First-principles data

Q: What does r2SCAN give for CuNi3O7 (space group P-1)?
A: The crystallographic density Dx is 5.16 g/cc, the energy relative to the most stable decomposition products is 63 meV per atom and the cohesive energy (E_coh) is 4.25 eV per atom.